Calculated properties

Compound	Symmetry	Case	Method	Remark	Result	experimental value
Mo2RhPt	P4mm	on the lattice of Ru2RhPt	DFT (PBE)	-	density of electronic states g(E) within roughly 0.2 eV on either side of the Fermi level 0.605 states/eV per atom; mean carrier speed at the Fermi energy 5.109 10⁵ m/s	-
Na2PdH2	I4/mmm	-	DFT (r2SCAN)	-	density of electronic states g(E) within roughly 0.2 eV on either side of the Fermi level 0.061 states/eV per atom	-
LiPd	P-6m2	-	DFT (r2SCAN)	-	density of electronic states g(E) within roughly 0.2 eV on either side of the Fermi level 0.281 states/eV per atom; mean carrier speed at the Fermi energy 8.111 10⁵ m/s; direction-averaged ωp 6.261 eV; intraband plasma energy for polarisation parallel to the basal plane 7.265 eV; intraband plasma energy for polarisation parallel to the c axis 3.469 eV; mean ρ0 × λ over crystal directions 12.27 10⁻¹⁶ Ω m²	-
Nb2AlC MAX phase	P63/mmc	-	DFT (PBE)	-	density of electronic states g(E) within roughly 0.2 eV on either side of the Fermi level 0.394 states/eV per atom	-
Mo2NbCN2	P3m1	-	optB86b-vdW	-	density of electronic states g(E) within roughly 0.2 eV on either side of the Fermi level 0.331 states/eV per atom	-
IrO2	P42/mnm	biaxial ε∥ = +2.4%, (001) plane	DFT (r2SCAN)	-	density of electronic states g(E) within roughly 0.2 eV on either side of the Fermi level 0.510 states/eV per atom; E_strained − E_unstrained 17.43 meV/atom; average in-plane stress (σxx + σyy)/2 (tensile > 0) 10.45 GPa	-
Cu3Au-type Pt3Sn	-	biaxial ε∥ = +1%, (001) plane	r2SCAN+SOC	-	density of electronic states g(E) within roughly 0.2 eV on either side of the Fermi level 0.286 states/eV per atom; mean carrier speed at the Fermi energy 2.743 10⁵ m/s; E_strained − E_unstrained 2.436 meV/atom; average in-plane stress (σxx + σyy)/2 (tensile > 0) 2.324 GPa	-
Ta2AsP	P-6m2	-	DFT (r2SCAN)	-	density of electronic states g(E) within roughly 0.2 eV on either side of the Fermi level 0.141 states/eV per atom; VRH shear modulus G 124.4 GPa; Hill-averaged Young's modulus 308.3 GPa; stiffness matrix element C11 286.6 GPa; stiffness matrix element C12 113.3 GPa; stiffness matrix element C13 150.9 GPa	-
rhombohedral Bi	-	at 1 GPa	DFT (LDA)	doubtful	density of electronic states g(E) within roughly 0.2 eV on either side of the Fermi level 0.051 states/eV per atom	-
HfZrN2	P-6m2	-	DFT (r2SCAN)	-	density of electronic states g(E) within roughly 0.2 eV on either side of the Fermi level 0.256 states/eV per atom; direction-averaged ωp 4.890 eV; intraband plasma energy for polarisation parallel to the basal plane 3.399 eV; intraband plasma energy for polarisation parallel to the c axis 6.974 eV; mean ρ0 × λ over crystal directions 14.06 10⁻¹⁶ Ω m²; resistivity–mean free path product in the basal plane 29.41 10⁻¹⁶ Ω m²	-
ZnIn2	Fm-3m	at the lattice parameters of AuIn2	WC	-	density of electronic states g(E) within roughly 0.2 eV on either side of the Fermi level 0.352 states/eV per atom	-
cubic Laves phase Al2La	Fd-3m	-	DFT (PBEsol)	-	density of electronic states g(E) within roughly 0.2 eV on either side of the Fermi level 0.626 states/eV per atom	-
ZrGa2-type TiAl2	-	-	SCAN	-	density of electronic states g(E) within roughly 0.2 eV on either side of the Fermi level 0.399 states/eV per atom	-
CoAl3	P4/mmm	-	rSCAN	-	density of electronic states g(E) within roughly 0.2 eV on either side of the Fermi level 0.399 states/eV per atom; mean carrier speed at the Fermi energy 6.281 10⁵ m/s	-
ZrP2	P6/mmm	-	r2SCAN+SOC	-	density of electronic states g(E) within roughly 0.2 eV on either side of the Fermi level 0.544 states/eV per atom; mean carrier speed at the Fermi energy 7.755 10⁵ m/s	-
Ni3Pb2O2	R-3m	-	DFT (PBEsol)	-	density of electronic states g(E) within roughly 0.2 eV on either side of the Fermi level 0.426 states/eV per atom; VRH shear modulus G 29.48 GPa; Hill-averaged Young's modulus 76.02 GPa; stiffness matrix element C11 119.8 GPa; stiffness matrix element C12 66.80 GPa; stiffness matrix element C13 32.62 GPa	-
OsSe2	P42/mnm	-	optB88-vdW	-	density of electronic states g(E) within roughly 0.2 eV on either side of the Fermi level 0.380 states/eV per atom	-
half-Heusler MgPdSb	-	-	DFT (PBEsol)	-	density of electronic states g(E) within roughly 0.2 eV on either side of the Fermi level 0.408 states/eV per atom; mean carrier speed at the Fermi energy 8.223 10⁵ m/s; VRH shear modulus G 32.93 GPa; Hill-averaged Young's modulus 88.20 GPa; stiffness matrix element C11 129.8 GPa; stiffness matrix element C12 72.17 GPa	-
Pt	Fm-3m	-	DFT (LDA)	-	density of electronic states g(E) within roughly 0.2 eV on either side of the Fermi level 1.741 states/eV per atom; mean carrier speed at the Fermi energy 4.392 10⁵ m/s; VRH shear modulus G 72.18 GPa; Hill-averaged Young's modulus 200.9 GPa; stiffness matrix element C11 371.8 GPa; stiffness matrix element C12 276.8 GPa	shear modulus = 60.9 GPa (fcc), Young's modulus = 172 GPa (293 K), C11 = 346.7 GPa (single crystal, 300 K), C12 = 251 GPa (cubic, single crystal, 298 K)
Pt2Si	I4/mmm	under +2.25% shear between [100] and [001]	DFT (PBEsol)	-	density of electronic states g(E) within roughly 0.2 eV on either side of the Fermi level 0.249 states/eV per atom; mean carrier speed at the Fermi energy 10.47 10⁵ m/s; direction-averaged ωp 7.260 eV; mean ρ0 × λ over crystal directions 10.74 10⁻¹⁶ Ω m²; E_strained − E_unstrained 1.690 meV/atom; shear stress component 1.518 GPa	-
rock-salt TiC	Fm-3m	+1.6% biaxial strain in the (001) plane	DFT (PBE)	-	density of electronic states g(E) within roughly 0.2 eV on either side of the Fermi level 0.149 states/eV per atom	-
AlB2-type NbB2	P6/mmm	biaxial ε∥ = +2%, (11-20) plane	DFT (r2SCAN)	-	density of electronic states g(E) within roughly 0.2 eV on either side of the Fermi level 0.353 states/eV per atom; mean carrier speed at the Fermi energy 8.128 10⁵ m/s; direction-averaged ωp 8.518 eV; mean ρ0 × λ over crystal directions 6.048 10⁻¹⁶ Ω m²; E_strained − E_unstrained 14.06 meV/atom; average in-plane stress (σxx + σyy)/2 (tensile > 0) 11.77 GPa	-
ScIn3	Pm-3m	at the lattice parameters of LaIn3	DFT (PBEsol)	doubtful	density of electronic states g(E) within roughly 0.2 eV on either side of the Fermi level 0.530 states/eV per atom	-
L12 ScAl3	-	at the lattice parameters of ScGa3	WC	-	density of electronic states g(E) within roughly 0.2 eV on either side of the Fermi level 0.316 states/eV per atom	-
PtCu2Al	Fm-3m	at the lattice parameters of ZrCu2Al	DFT (PBEsol)	-	density of electronic states g(E) within roughly 0.2 eV on either side of the Fermi level 0.353 states/eV per atom; mean carrier speed at the Fermi energy 9.653 10⁵ m/s; stiffness matrix element C11 75.05 GPa; stiffness matrix element C12 101.2 GPa; stiffness matrix element C44 56.00 GPa	-
D022 TaNi3	-	-	WC	-	density of electronic states g(E) within roughly 0.2 eV on either side of the Fermi level 0.372 states/eV per atom; mean carrier speed at the Fermi energy 4.396 10⁵ m/s	-
BP	P63/mmc	-	DFT (r2SCAN)	-	density of electronic states g(E) within roughly 0.2 eV on either side of the Fermi level 0.243 states/eV per atom; mean carrier speed at the Fermi energy 11.13 10⁵ m/s; E − EWZ 1345 meV/atom	-
hcp Os	-	at 3 GPa	DFT (r2SCAN)	-	density of electronic states g(E) within roughly 0.2 eV on either side of the Fermi level 0.573 states/eV per atom; mean carrier speed at the Fermi energy 8.228 10⁵ m/s	-
TaWNb2	F-43m	-	PW91	-	density of electronic states g(E) within roughly 0.2 eV on either side of the Fermi level 1.049 states/eV per atom; mean carrier speed at the Fermi energy 6.107 10⁵ m/s	-
RuWMo2	Fm-3m	at the lattice parameters of TaWMo2	DFT (r2SCAN)	-	density of electronic states g(E) within roughly 0.2 eV on either side of the Fermi level 1.274 states/eV per atom; mean carrier speed at the Fermi energy 3.927 10⁵ m/s; direction-averaged ωp 7.022 eV; mean ρ0 × λ over crystal directions 5.355 10⁻¹⁶ Ω m²	-
LaCu2	P6/mmm	-	LDA (VWN)	-	density of electronic states g(E) within roughly 0.2 eV on either side of the Fermi level 0.622 states/eV per atom; mean carrier speed at the Fermi energy 5.349 10⁵ m/s	-
A15 Nb3Sb	-	at 3 GPa	DFT (PBEsol)	doubtful	density of electronic states g(E) within roughly 0.2 eV on either side of the Fermi level 0.462 states/eV per atom	-